DFT results

1. A15 Mo$_3$Ge: r2SCAN meta-GGA r2SCAN square-wire resistivity ρ (w = 8 nm, T = 300 K, any SOC correction included) 27.4 μΩ-cm, Drude relaxation time at 300 K (r2SCAN, with any spin-orbit correction) 9.5 fs, phonon-limited resistivity at 77 K from the Ziman formula (r2SCAN, including any spin-orbit correction) 1.74 μΩ-cm, ω$_p$ (r2SCAN + SOC correction, if any) 5.80 eV, temperature coefficient of the phonon-limited resistivity at 300 K (r2SCAN, with any spin-orbit correction) 0.379 % per K, ρ$_{max}$/ρ$_{min}$ over directions (r2SCAN, SOC-corrected where applicable) 1.00
2. V$_5$AlC$_2$ [Immm]: r2SCAN meta-GGA r2SCAN square-wire resistivity ρ (w = 8 nm, T = 300 K, any SOC correction included) 39.8 μΩ-cm, Drude relaxation time at 300 K (r2SCAN, with any spin-orbit correction) 12.7 fs, phonon-limited resistivity at 77 K from the Ziman formula (r2SCAN, including any spin-orbit correction) 2.76 μΩ-cm, ω$_p$ (r2SCAN + SOC correction, if any) 3.36 eV, temperature coefficient of the phonon-limited resistivity at 300 K (r2SCAN, with any spin-orbit correction) 0.421 % per K, ρ$_{max}$/ρ$_{min}$ over directions (r2SCAN, SOC-corrected where applicable) 1.94
3. LaNi$_2$Rh$_3$ [P6/mmm]: r2SCAN meta-GGA r2SCAN square-wire resistivity ρ (w = 8 nm, T = 300 K, any SOC correction included) 32.9 μΩ-cm, electron momentum relaxation time at 300 K (Drude model) 8.6 fs, phonon-limited resistivity at 77 K from the Ziman formula (r2SCAN, including any spin-orbit correction) 4.43 μΩ-cm, ħω_p (r²SCAN) 4.77 eV, temperature coefficient of the phonon-limited resistivity at 300 K (r2SCAN, with any spin-orbit correction) 0.356 % per K, ρ$_{max}$/ρ$_{min}$ over directions (r2SCAN, SOC-corrected where applicable) 1.05
4. Dy$_4$P$_3$ [R$\bar{3}$m]: r2SCAN meta-GGA r2SCAN square-wire resistivity ρ (w = 8 nm, T = 300 K, any SOC correction included) 48.4 μΩ-cm, Drude relaxation time at 300 K (r2SCAN, with any spin-orbit correction) 26.3 fs, phonon-limited resistivity at 77 K from the Ziman formula (r2SCAN, including any spin-orbit correction) 4.82 μΩ-cm, ħω_p (r²SCAN) 2.56 eV, temperature coefficient of the phonon-limited resistivity at 300 K (r2SCAN, with any spin-orbit correction) 0.364 % per K, ρ$_{max}$/ρ$_{min}$ over directions (r2SCAN, SOC-corrected where applicable) 6.57
5. Th3P4-type La$_3$Se$_4$: r2SCAN meta-GGA r2SCAN square-wire resistivity ρ (w = 8 nm, T = 300 K, any SOC correction included) 381.8 μΩ-cm, Drude relaxation time at 300 K (r2SCAN, with any spin-orbit correction) 3.3 fs, phonon-limited resistivity at 77 K from the Ziman formula (r2SCAN, including any spin-orbit correction) 74.94 μΩ-cm, ω$_p$ (r2SCAN + SOC correction, if any) 2.03 eV, temperature coefficient of the phonon-limited resistivity at 300 K (r2SCAN, with any spin-orbit correction) 0.343 % per K, ρ$_{max}$/ρ$_{min}$ over directions (r2SCAN, SOC-corrected where applicable) 1.00
6. MoNi3 [Pmmn]: r2SCAN meta-GGA r2SCAN square-wire resistivity ρ (w = 8 nm, T = 300 K, any SOC correction included) 13.4 μΩ-cm, Drude relaxation time at 300 K (r2SCAN, with any spin-orbit correction) 14.7 fs, phonon-limited resistivity at 77 K from the Ziman formula (r2SCAN, including any spin-orbit correction) 2.45 μΩ-cm, ω$_p$ (r2SCAN + SOC correction, if any) 3.93 eV, phonon-limited TCR at 300 K 0.380 % per K, ρ$_{max}$/ρ$_{min}$ over directions (r2SCAN, SOC-corrected where applicable) 6.20
7. TiNb$_3$C$_4$ [Cmmm]: r2SCAN meta-GGA r2SCAN square-wire resistivity ρ (w = 8 nm, T = 300 K, any SOC correction included) 27.7 μΩ-cm, Drude relaxation time at 300 K (r2SCAN, with any spin-orbit correction) 5.2 fs, phonon-limited electrical resistivity at 77 K from the Ziman formula 2.24 μΩ-cm, ω$_p$ (r2SCAN + SOC correction, if any) 6.46 eV, temperature coefficient of the phonon-limited resistivity at 300 K (r2SCAN, with any spin-orbit correction) 0.429 % per K, ρ$_{max}$/ρ$_{min}$ over directions (r2SCAN, SOC-corrected where applicable) 1.00
8. Nb$_3$Mo$_3$Al$_2$ [Pmm2], spin-orbit: if heavy: r2SCAN meta-GGA r2SCAN square-wire resistivity ρ (w = 8 nm, T = 300 K, any SOC correction included) 109.9 μΩ-cm
9. A15 V$_3$As [Pm$\bar{3}$n]: r2SCAN meta-GGA r2SCAN square-wire resistivity ρ (w = 8 nm, T = 300 K, any SOC correction included) 99.9 μΩ-cm, Drude relaxation time at 300 K (r2SCAN, with any spin-orbit correction) 12.6 fs, phonon-limited electrical resistivity at 77 K from the Ziman formula 5.45 μΩ-cm, ω$_p$ (r2SCAN + SOC correction, if any) 2.27 eV, temperature coefficient of the phonon-limited resistivity at 300 K (r2SCAN, with any spin-orbit correction) 0.409 % per K, ρ$_{max}$/ρ$_{min}$ over directions (r2SCAN, SOC-corrected where applicable) 1.00
10. LiCu$_2$Si [Fm$\bar{3}$m]: r2SCAN meta-GGA r2SCAN square-wire resistivity ρ (w = 8 nm, T = 300 K, any SOC correction included) 16.0 μΩ-cm, Drude relaxation time at 300 K (r2SCAN, with any spin-orbit correction) 15.1 fs, phonon-limited electrical resistivity at 77 K from the Ziman formula 0.76 μΩ-cm, ω$_p$ (r2SCAN + SOC correction, if any) 7.76 eV, temperature coefficient of the phonon-limited resistivity at 300 K (r2SCAN, with any spin-orbit correction) 0.381 % per K, ρ$_{max}$/ρ$_{min}$ over directions (r2SCAN, SOC-corrected where applicable) 1.00
11. Zr2Pd3Cu [P4mm]: r2SCAN meta-GGA r2SCAN square-wire resistivity ρ (w = 8 nm, T = 300 K, any SOC correction included) 26.8 μΩ-cm, Drude relaxation time at 300 K (r2SCAN, with any spin-orbit correction) 26.9 fs, phonon-limited resistivity at 77 K from the Ziman formula (r2SCAN, including any spin-orbit correction) 2.02 μΩ-cm, ω$_p$ (r2SCAN + SOC correction, if any) 4.02 eV, phonon-limited TCR at 300 K 0.354 % per K, ρ$_{max}$/ρ$_{min}$ over directions (r2SCAN, SOC-corrected where applicable) 1.61
12. Zr$_3$Nb$_2$Ge$_3$ [P6$_3$/mcm]: r2SCAN meta-GGA r2SCAN square-wire resistivity ρ (w = 8 nm, T = 300 K, any SOC correction included) 40.8 μΩ-cm, Drude relaxation time at 300 K (r2SCAN, with any spin-orbit correction) 10.8 fs, phonon-limited resistivity at 77 K from the Ziman formula (r2SCAN, including any spin-orbit correction) 9.09 μΩ-cm, ω$_p$ (r2SCAN + SOC correction, if any) 2.71 eV, temperature coefficient of the phonon-limited resistivity at 300 K (r2SCAN, with any spin-orbit correction) 0.366 % per K, ρ$_{max}$/ρ$_{min}$ over directions (r2SCAN, SOC-corrected where applicable) 3.31
13. Sc$_3$Rh$_4$Zn [R$\bar{3}$m]: r2SCAN meta-GGA r2SCAN square-wire resistivity ρ (w = 8 nm, T = 300 K, any SOC correction included) 27.3 μΩ-cm, Drude relaxation time at 300 K (r2SCAN, with any spin-orbit correction) 35.5 fs, phonon-limited resistivity at 77 K from the Ziman formula (r2SCAN, including any spin-orbit correction) 0.97 μΩ-cm, ω$_p$ (r2SCAN + SOC correction, if any) 4.54 eV, temperature coefficient of the phonon-limited resistivity at 300 K (r2SCAN, with any spin-orbit correction) 0.368 % per K, ρ$_{max}$/ρ$_{min}$ over directions (r2SCAN, SOC-corrected where applicable) 1.03
14. Zr$_2$NbGe$_2$ [P4/mbm]: r2SCAN meta-GGA r2SCAN square-wire resistivity ρ (w = 8 nm, T = 300 K, any SOC correction included) 44.2 μΩ-cm, Drude relaxation time at 300 K (r2SCAN, with any spin-orbit correction) 21.8 fs, phonon-limited resistivity at 77 K from the Ziman formula (r2SCAN, including any spin-orbit correction) 2.41 μΩ-cm, ω$_p$ (r2SCAN + SOC correction, if any) 3.50 eV, phonon-limited TCR at 300 K 0.371 % per K, ρ$_{max}$/ρ$_{min}$ over directions (r2SCAN, SOC-corrected where applicable) 1.13
15. ZrRh$_2$Cu [Fm$\bar{3}$m], spin-orbit: if heavy: r2SCAN meta-GGA r2SCAN square-wire resistivity ρ (w = 8 nm, T = 300 K, any SOC correction included) 50.3 μΩ-cm
16. Sc$_3$ZnC [Imma]: r2SCAN meta-GGA r2SCAN square-wire resistivity ρ (w = 8 nm, T = 300 K, any SOC correction included) 155.2 μΩ-cm, Drude relaxation time at 300 K (r2SCAN, with any spin-orbit correction) 6.2 fs, phonon-limited resistivity at 77 K from the Ziman formula (r2SCAN, including any spin-orbit correction) 28.60 μΩ-cm, ω$_p$ (r2SCAN + SOC correction, if any) 2.08 eV, temperature coefficient of the phonon-limited resistivity at 300 K (r2SCAN, with any spin-orbit correction) 0.378 % per K, resistivity anisotropy ρ$_{max}$/ρ$_{min}$ 2.03
17. TiNbB$_4$ [Immm], spin-orbit: if heavy: r2SCAN meta-GGA r2SCAN square-wire resistivity ρ (w = 8 nm, T = 300 K, any SOC correction included) 16.6 μΩ-cm
18. C15 LaRh2 [Fd-3m]: r2SCAN meta-GGA r2SCAN square-wire resistivity ρ (w = 8 nm, T = 300 K, any SOC correction included) 53.8 μΩ-cm, Drude relaxation time at 300 K (r2SCAN, with any spin-orbit correction) 13.3 fs, phonon-limited resistivity at 77 K from the Ziman formula (r2SCAN, including any spin-orbit correction) 5.24 μΩ-cm, ħω_p (r²SCAN) 3.66 eV, temperature coefficient of the phonon-limited resistivity at 300 K (r2SCAN, with any spin-orbit correction) 0.349 % per K, ρ$_{max}$/ρ$_{min}$ over directions (r2SCAN, SOC-corrected where applicable) 1.00
19. RbIn$_2$As$_2$ [C2/m]: r2SCAN meta-GGA r2SCAN square-wire resistivity ρ (w = 8 nm, T = 300 K, any SOC correction included) 42.8 μΩ-cm, Drude relaxation time at 300 K (r2SCAN, with any spin-orbit correction) 5.9 fs, phonon-limited resistivity at 77 K from the Ziman formula (r2SCAN, including any spin-orbit correction) 14.67 μΩ-cm, ω$_p$ (r2SCAN + SOC correction, if any) 3.61 eV, temperature coefficient of the phonon-limited resistivity at 300 K (r2SCAN, with any spin-orbit correction) 0.340 % per K, resistivity anisotropy ρ$_{max}$/ρ$_{min}$ 66.31
20. gamma-CuTi-type ZrAg: r2SCAN meta-GGA r2SCAN square-wire resistivity ρ (w = 8 nm, T = 300 K, any SOC correction included) 29.7 μΩ-cm, Drude relaxation time at 300 K (r2SCAN, with any spin-orbit correction) 15.0 fs, phonon-limited electrical resistivity at 77 K from the Ziman formula 2.74 μΩ-cm, ω$_p$ (r2SCAN + SOC correction, if any) 4.50 eV, temperature coefficient of the phonon-limited resistivity at 300 K (r2SCAN, with any spin-orbit correction) 0.356 % per K, ρ$_{max}$/ρ$_{min}$ over directions (r2SCAN, SOC-corrected where applicable) 1.18
21. Nb$_2$Zn$_3$Al [R$\bar{3}$m]: r2SCAN meta-GGA r2SCAN square-wire resistivity ρ (w = 8 nm, T = 300 K, any SOC correction included) 53.0 μΩ-cm, Drude relaxation time at 300 K (r2SCAN, with any spin-orbit correction) 13.2 fs, phonon-limited resistivity at 77 K from the Ziman formula (r2SCAN, including any spin-orbit correction) 3.99 μΩ-cm, ω$_p$ (r2SCAN + SOC correction, if any) 3.38 eV, temperature coefficient of the phonon-limited resistivity at 300 K (r2SCAN, with any spin-orbit correction) 0.377 % per K, ρ$_{max}$/ρ$_{min}$ over directions (r2SCAN, SOC-corrected where applicable) 1.04
22. LaIn$_4$ [Imma]: r2SCAN meta-GGA r2SCAN square-wire resistivity ρ (w = 8 nm, T = 300 K, any SOC correction included) 45.9 μΩ-cm, electron momentum relaxation time at 300 K (Drude model) 7.9 fs, phonon-limited resistivity at 77 K from the Ziman formula (r2SCAN, including any spin-orbit correction) 8.30 μΩ-cm, ħω_p (r²SCAN) 4.02 eV, temperature coefficient of the phonon-limited resistivity at 300 K (r2SCAN, with any spin-orbit correction) 0.342 % per K, ρ$_{max}$/ρ$_{min}$ over directions (r2SCAN, SOC-corrected where applicable) 1.50
23. Sc$_2$AlSi$_2$ [P4/mbm]: r2SCAN meta-GGA r2SCAN square-wire resistivity ρ (w = 8 nm, T = 300 K, any SOC correction included) 45.3 μΩ-cm, Drude relaxation time at 300 K (r2SCAN, with any spin-orbit correction) 16.5 fs, phonon-limited resistivity at 77 K from the Ziman formula (r2SCAN, including any spin-orbit correction) 2.36 μΩ-cm, ω$_p$ (r2SCAN + SOC correction, if any) 3.33 eV, phonon-limited TCR at 300 K 0.408 % per K, ρ$_{max}$/ρ$_{min}$ over directions (r2SCAN, SOC-corrected where applicable) 1.20
24. YZrNi2 [P21/m]: r2SCAN meta-GGA r2SCAN square-wire resistivity ρ (w = 8 nm, T = 300 K, any SOC correction included) 53.0 μΩ-cm, Drude relaxation time at 300 K (r2SCAN, with any spin-orbit correction) 10.4 fs, phonon-limited resistivity at 77 K from the Ziman formula (r2SCAN, including any spin-orbit correction) 8.08 μΩ-cm, ω$_p$ (r2SCAN + SOC correction, if any) 3.20 eV, temperature coefficient of the phonon-limited resistivity at 300 K (r2SCAN, with any spin-orbit correction) 0.354 % per K, resistivity anisotropy ρ$_{max}$/ρ$_{min}$ 1.87